MnZn2 (space group I41/amd) / DFT-r2SCAN / mean Bader basin volume V_Bader of Mn 13.0 Å3 / mean Bader basin volume V_Bader of Zn 14.3 Å3
ordered Ba0.5Sr0.5Pt4B (space group P6/mmm, no. 191) / DFT-r2SCAN / Im ε_inter at ħω = 3 eV 12 / Im ε_inter at ħω = 5 eV 5.9
LiAgHg2Br6 (space group R-3, no. 148) / DFT-HSE06 / computed E_g 2.46 eV
CsInNbCl6 (space group C2/c) / r²SCAN+rVV10 / ⟨q_Bader⟩(Cs) 0.88 e / ⟨q_Bader⟩(In) 0.80 e / ⟨q_Bader⟩(Nb) 2.19 e / ⟨q_Bader⟩(Cl) -0.65 e